low-density amorphous InGaZnO₄ (4.75 g/cm³) with an O vacancy, Fermi level at the conduction band minimum, against ½O2; HSE06 (relaxed in HSE06) (remark: a learned potential made the glass; not checked against measurements); std. dev. over samples of E_f at the most stable site, charge +2 0.14 eV; std. dev. over samples of E_f at the most stable site, charge 0 0.11 eV